We ran hybrid DFT (HSE06) on rhombohedral ordered GeTe0.5S0.5 [R3m] and found that its theoretical energy band gap is 0.83 eV.
When monoclinic W2O3(PO4)2 [P2_1/m] is calculated with DFT (r2SCAN), the elastic shear modulus is 47 GPa and the Young modulus is 113 GPa.
When tetragonal Rb16Hg7PdF32 (201) [P4/mmm] is calculated with DFT (r2SCAN), the E_surf is 0.30 J/m².
We ran DFT (r2SCAN) on orthorhombic MgNiGe [Pnma] and found that its lowest E_f (antisite pair) is 2.00 eV.
When tetragonal PrNb2Ir2 [I4/mmm] is calculated with DFT (r2SCAN), the bulk modulus is 162 GPa.
When Rb2CO3 [P21/c] is calculated with hybrid DFT (HSE06), the theoretical smallest direct gap is 5.31 eV.
When triclinic ordered AgCuAl2Te3.75S0.25 [P1] is calculated with HSEsol, the theoretical energy band gap is 2.07 eV.
We ran r²SCAN, without spin-orbit coupling, over all directions on tetragonal ordered CaCd0.5Zn0.5S2 [I-42m] and found that its effective mass of electrons is 0.28 m0.
We ran r²SCAN, with faces that a learned potential relaxed and DFT didn't on orthorhombic LaY2Co [Pnma] and found that its nanoparticle formation energy ΔE_f at a size of 5 nm, using slab models relaxed only with a machine-learned interatomic potential is 0.194 eV atom⁻¹.
We ran r²SCAN, against HSE06's band edges on sodium in an interstitial position in tetragonal ZrSiO4 [I4_1/amd] and found that its donor ionization energy is 0.84 eV and its energy separation between the deepest defect level and the nearest band edge is 0.84 eV.
When triclinic NiAsO3 [P1] is calculated with DFT (r2SCAN), the V/N is 11.8 Å^3/atom.
When NaSr3NbO6 [R-3c] (gap: HSE06) is calculated with the Bethe-Salpeter equation (on r²SCAN's bands, from HSE06's gap), the first bright exciton energy (based on the HSE06 gap) is 3.89 eV.
We ran DFT (r2SCAN) on the (01-11) surface of NaSr2Ta3O9 [P-3m1] and found that its E_surf is 1.30 J/m².
When hexagonal ScCuSn [P6_3mc] is calculated with DFT (r2SCAN), the net spin moment is 0.00 μB per atom.
We ran RPBE on tetragonal Mn3Ge (112) (remark: on (112), next to Mn) and found that its activation barrier E_a for dissociating gaseous N2 on the surface, calculated with the RPBE functional is 0.92 eV and its DFT-RPBE transition state energy for dissociative chemisorption of N2 is 0.92 eV.
When rhombohedral Li3Rh2Bi2 (0001) [R-3m] is calculated with RPBE, the energy of adsorption of OH (GGA-RPBE) is -1.21 eV.
We ran DFT (PBEsol) on orthorhombic Lu2W3O12 (compare: mixture) and found that its GGA-PBEsol atomic volume is 20.27 Å^3/atom and its PBEsol formation enthalpy ΔH_f at 0 K is -2.661 eV atom⁻¹.
When Li4GaTiSi2O8(PO4) [Cc] is calculated with DFT (r2SCAN), the formation energy from the elements is -2.65 eV atom⁻¹.
We ran r²SCAN+D4 on monoclinic GeSbSe (100) [C2/m] and found that its valence band maximum below the vacuum level is 4.76 eV.
We ran DFT (r2SCAN) on orthorhombic YNi5B2 [Immm] and found that its V/N is 11.0 Å^3/atom.
When the (10-11) surface of Zr5Al3N [P63/mcm] is calculated with DFT (PBEsol), the E_surf is 1.99 J/m².
When copper in an interstitial position in zinc blende SiC is calculated with a hydrogen-like model (on r²SCAN's band mass) (remark: a hydrogen-like estimate), the donor ionization energy is 0.04 eV and the energy separation between the deepest defect level and the nearest band edge is 0.04 eV.
When tetragonal Ag2MgGeO4 (100) [I-4] is calculated with DFT (r2SCAN), the valence band maximum below the vacuum level is 6.22 eV.
We ran the study of a defect (r²SCAN+rVV10, against HSE06's band edges) on sodium in an interstitial position in monoclinic Sb2AsS2 [C2/m] and found that its defect formation energy E_f (E_F at midgap, most favorable chemical potentials) is 2.05 eV and its formation energy of the interstitial with the Fermi level at midgap, referenced to the pure element is -0.10 eV.
We ran DFT (r2SCAN) on tetragonal LaPdAg2 (001) [I4/mmm] and found that its E_surf is 0.66 J/m².
When the neutral tellurium vacancy in cubic Pb3SnTe4 [Pm-3m] is calculated with r²SCAN+rVV10, the total magnetic moment difference (cell with one vacancy minus perfect cell) is 0.00 μB.
When monoclinic Ca7AgV8O16 [C2] is calculated with DFT (r2SCAN) (remark: the magnetic order is undecided), the net spin moment is 0.03 μB per atom.
When cubic PtSnSe [P2_13] (pair: Se Sn) is calculated with a learned potential, the ML-potential energy change for the most favourable interchange of two atoms (ML-relaxed cells, not DFT-relaxed) is 1.33 eV and the machine-learned potential energy difference, lowest competing ordering minus the given structure, in cells relaxed by that potential and not by DFT (smallest cells, or any size if clearly below that structure) is -11 meV atom⁻¹.
When iron in an interstitial position in orthorhombic Bi2S3 [Pnma] is calculated with the study of a defect (r²SCAN+rVV10, against HSE06's band edges), the defect formation energy E_f (E_F at midgap, most favorable chemical potentials) is -0.12 eV and the formation energy of the interstitial with the Fermi level at midgap, referenced to the pure element is -0.43 eV.
When trigonal La4Sn2Br3 [P-3m1] is calculated with optB86b-vdW, the sliding energy barrier is 2.58 meV/Å^2 and the interlayer slip barrier (harder-to-shear interface if there are two) is 2.58 meV/Å^2.
We ran r²SCAN+rVV10 on the (101) surface of ScRhSi [Pnma] and found that its E_vac − E_F is 3.49 eV.
We ran HSE06+D3 on LaWN3 [R3c] and found that its formation energy from the elements is -1.13 eV atom⁻¹.